Calculated properties

clean Pt(111), one impact of a neutral 6.8 eV Xe atom, incidence angle 45° from the surface normal, impact parameters 1.37 and 0.74 Å to two top-layer Pt atoms, slab at 0 K
functional: r²SCAN molecular dynamics
remark: one trajectory, not a mean
end-of-run kinetic energy of the non-escaping atoms at t = 429 fs: 0.92 eV
end-of-run PE gain (after 429 fs): 1.13 eV
energy transferred to the surrounding solid, modelled by damping, over the full 429 fs trajectory: 0.62 eV